Calculated properties

La6Cd3In (space group Pmm2) was studied in DFT-PBEsol (remark: doubtful), where its electronic DOS in a window of about ±0.2 eV centered on the Fermi energy equals 1.235 states/eV per atom. Within PET-OMat-S (machine-learned potential), Sc2SiTe (space group R-3m) (+2% biaxial strain parallel to (10-10)) is found to have a lowest zone-center optical phonon frequency (negative if imaginary) of 121.1 1/cm. Within DFT-r2SCAN, BaSrSb2O4Cl2 (space group Amm2) is found to have a mean electronic dielectric constant ε_∞ of 3.783 and a directionally averaged long-wavelength refractive index of 1.945. Within BEEF-vdW, PbZnSe2 (space group Cm) is found to have a volume per atom of 30.9 Å^3/atom. Within DFT-r2SCAN, InGa3P2As2 (space group R3m) is found to have an a of 4.002 Å, a cell length c of 39.51 Å, a ρ_calc of 4.871 g/cm3 and a ⟨d_NN⟩ of 2.430 Å. Within DFT-r2SCAN, ZnSiBi2 (space group I-42d) is found to have a theoretical bandgap energy of 0.00 eV. Within MVS, Zn6GeO8 (space group Fm-3m) is found to have a theoretical bandgap energy of 2.26 eV. Within DFT-PBEsol, CaMgZn2Al (space group I-4m2) (-0.75% biaxial strain parallel to (001)) (remark: without LO-TO splitting) is found to have a maximum zone-center phonon frequency (no LO-TO splitting) of 281 1/cm. BaLaPd2P2 (space group P-3m1) (at p = 3 GPa) was studied in DFT-r2SCAN, where its ΔV/V_0 equals -3.226 %. Within WC, Nb4C2SiSn (space group P-6m2) (with the lattice vectors of Hf4C2SiSn) is found to have a theoretical bandgap energy of 0.00 eV. Within DFT-HSE06, PtCu2 (space group P-62m) is found to have an electronic DOS in a window of about ±0.2 eV centered on the Fermi energy of 0.254 states/eV per atom. Al3Ga5C2O8 (space group P1) was studied in DFT-PBEsol, where its m_e* equals 0.33 mₑ.